{"formula": "Heusler Pd2ZrAl", "sg": "Fm-3m", "case": "(211) surface", "xc": "r2SCAN", "work function φ [eV]": 3.85}
{"formula": "Mo2N (100)", "sg": "No. 141", "xc": "r2SCAN", "work function φ [eV]": 3.96, "expt.": "Mo2N (phase not stated): work function 5.33 eV"}
{"formula": "Th2Mo (312)", "sg": "No. 140", "xc": "r2SCAN+rVV10", "work function φ [eV]": 3.21}
{"formula": "Pt5AgP", "sg": "P4/mmm", "case": "(001) surface", "xc": "r2SCAN+rVV10", "work function φ [eV]": 5.54}
{"formula": "L12 TaCo3 (111)", "case": "non-spin-polarized", "xc": "PBE", "work function φ [eV]": 4.89}
{"formula": "TiPS (103)", "sg": "No. 71", "xc": "PBE", "work function φ [eV]": 5.03}
{"formula": "La2Os2Br (0001)", "sg": "No. 187", "xc": "r2SCAN", "work function φ [eV]": 3.30}
{"formula": "SrRu2Si2 (001)", "sg": "No. 139", "xc": "PBE", "work function φ [eV]": 1.77}